{"compound": "Lu2 Ni3 Si5", "space_group": "Ibam", "system": "after r2SCAN structural relaxation, unit cell with c < a < b", "method": "LAK + Boltzmann transport with a constant relaxation time", "remark": "the same calculation in r2SCAN missed its lab check on Hall coefficients for a constant mean free path", "ordinary low-field Hall coefficient RH for B ∥ a at 295 K (negative for electrons) [×10⁻¹⁰ m³/C]": 10.4, "low-field Hall coefficient R0 for H ∥ b at T = 295 K [×10⁻¹⁰ m³/C]": 8.86, "low-field ordinary Hall coefficient RH at 295 K for B ∥ c [×10⁻¹⁰ m³/C]": 13.6, "directional mean of the ordinary Hall coefficient for ωcτ ≪ 1 at 295 K (RH < 0 for electrons) [×10⁻¹⁰ m³/C]": 11.0}